DFT results

hexagonal SbF₃ (space group P6₃/mmc, no. 194)
functional: HSE03
onset of strong absorption (10 per μm): 5.307 eV
reflectance at 589 nm: 11.42 %
refractive index at 589 nm: 2.021
extinction coefficient at 589 nm: 0.000
refractive index at 193 nm: 2.314
extinction coefficient at 193 nm: 0.884
measured: SbF3 (Ama2): refractive index 1.574 (at 589 nm, least principal value)

trigonal Mg₃S₂Te (space group P3̄m1, no. 164), -3% strain along [112̄0], no Poisson relaxation
functional: r2SCAN meta-GGA
calculated smallest direct gap: 1.499 eV

Pb2HgSnSe2S2 (space group Pm)
functional: HSE06 hybrid DFT
remark: doubtful: it includes the strain energy of another functional's geometry
energy of formation: -0.37 eV per atom

orthorhombic Ta₃V₃N₁₀ (space group Amm2, no. 38)
functional: TM
hole mass (harmonic mean over directions): 0.424 m_e

beta-BaHfP₂O₈
functional: r2SCAN meta-GGA
median energy of the optical transitions: 11.97 eV

cubic Mn₆FeGaC₂ (space group Fm3̄m, no. 225)
functional: rMS-RPBEl
density of states within about 0.2 eV of the Fermi level: 0.430 states/eV per atom
spin polarisation near the Fermi level: -50.44 %
largest spin moment on one atom: 3.049 μB

tetragonal SrSnSe₂ (space group P4/mmm, no. 123)
functional: DFT (PBEsol)
energy of formation: -1.26 eV per atom

CuVF6 (space group R-3)
functional: r2SCAN meta-GGA
calculated band gap: 0.35 eV

rhombohedral Hg₄ZnSe₂Te₃ (space group R3m, no. 160)
functional: r2SCAN meta-GGA
volume: 31.7 Å³ per atom

orthorhombic Ir₄SiGe (space group Pmn2₁, no. 31)
functional: PET-OMat-S (machine-learned potential)
shear modulus (Hill average): 94.52 GPa
Young's modulus (Hill average): 252.4 GPa
Poisson's ratio (Hill average): 0.335
longitudinal speed of sound in a polycrystal: 4.741 km/s
transverse speed of sound in a polycrystal: 2.361 km/s
elastic Debye temperature: 325.8 K

FeSi (space group Pm-3m), +1.5% biaxial strain in the (111) plane
functional: PET-MAD-S 1.6 (machine-learned potential)
energy relative to the unstrained cell: 6.848 meV/atom
mean in-plane stress, positive in tension: 7.023 GPa

Na2SeO4 (space group Cmcm), -0.75% uniaxial strain along [010]
functional: PET-OMat-S (machine-learned potential)
energy relative to the unstrained cell: 0.153 meV/atom
uniaxial stress, positive in tension: -0.461 GPa

rhombohedral Cu₂AlInO₄ (space group R3̄m, no. 166)
functional: optB88-vdW
calculated band gap: 0.70 eV

orthorhombic Ag₃AlS₄ (space group Amm2, no. 38)
functional: HSE06 hybrid DFT
density of states within about 0.4 eV of the Fermi level: 0.408 states/eV per atom

rhombohedral K₃RbCdP₂ (space group R3m, no. 160)
functional: r2SCAN meta-GGA
lattice constant a: 5.727 Å
lattice constant c: 27.59 Å
density: 2.397 g/cm³
mean distance to the nearest neighbour: 2.952 Å

ZrPdNiAl (space group P-6m2)
functional: DFT-LDA
density of states within about 0.2 eV of the Fermi level: 0.678 states/eV per atom